Simulation summary

PBE0-D3(BJ) predicts that the gas-phase reaction Mo(NtBu)2Me2 → Mo(NtBu)2Me + Me has a bond-breaking enthalpy at 298 K of 287.6 kJ/mol and a reaction entropy at a temperature of 298 K and a pressure of 1 bar of 168 J/(mol K).
ωB97M(2)//PBE0-D3(BJ) gives the gas-phase reaction GaMe(NH2)2 → GaMe(NH2) + NH2 (remark: not checked against measurements; a structure keeps a stray imaginary mode) a bond-breaking enthalpy at 298 K of 384.9 kJ/mol.
PBE0-D3(BJ) predicts that the gas-phase reaction GaBr3(CO) → GaBr3 + CO (remark: this method missed its lab check) has a bond-breaking enthalpy at 298 K of 27.9 kJ/mol and a reaction entropy at a temperature of 298 K and a pressure of 1 bar of 130 J/(mol K).
ωB97M(2)//PBE0-D3(BJ) predicts that the gas-phase reaction InI2 → InI + I (remark: not checked against measurements) has a bond-breaking enthalpy at 298 K of 94.9 kJ/mol.
PBE0-D3(BJ) gives the gas-phase reaction SnMe3(OMe) → SnMe3 + OMe (remark: not checked against measurements) a bond-breaking enthalpy at 298 K of 321.1 kJ/mol and a reaction entropy at a temperature of 298 K and a pressure of 1 bar of 157 J/(mol K).
PBE0-D3(BJ) gives the gas-phase reaction SnH3(OMe) → SnH3 + OMe (remark: not checked against measurements) a bond-breaking enthalpy at 298 K of 300.2 kJ/mol and a reaction entropy at a temperature of 298 K and a pressure of 1 bar of 151 J/(mol K).
r2SCAN-D4//PBE0-D3(BJ) gives the gas-phase reaction Se(NCO)2 → Se(NCO) + NCO (remark: not checked against measurements) a bond-breaking enthalpy at 298 K of 240.2 kJ/mol.
r2SCAN-D4//PBE0-D3(BJ) gives the gas-phase reaction InH3(SMe2) → InH3 + Me2S (remark: this method missed its lab check) a bond-breaking enthalpy at 298 K of 70.3 kJ/mol.
PBE0-D3(BJ) predicts that the gas-phase reaction RhCp(CO)(N2) → RhCp(CO) + N2 (remark: not checked against measurements; a ground state's spin is unsure) has a bond-breaking enthalpy at 298 K of 114.9 kJ/mol and a reaction entropy at a temperature of 298 K and a pressure of 1 bar of 149 J/(mol K).
r2SCAN-D4//PBE0-D3(BJ) gives the gas-phase reaction GaCl3(AsH3) → GaCl3 + AsH3 (remark: this method missed its lab check) a bond-breaking enthalpy at 298 K of 52.4 kJ/mol.
PBE0-D3(BJ) predicts that the gas-phase reaction GaH2(OH) → GaH(OH) + H (remark: not checked against measurements) has a bond-breaking enthalpy at 298 K of 316.8 kJ/mol and a reaction entropy at a temperature of 298 K and a pressure of 1 bar of 116 J/(mol K).
r2SCAN-D4//PBE0-D3(BJ) predicts that the gas-phase reaction CoI(CO)4 → CoI(CO)3 + CO (remark: this method missed its lab check; a ground state's spin is unsure) has a bond-breaking enthalpy at 298 K of 91.9 kJ/mol.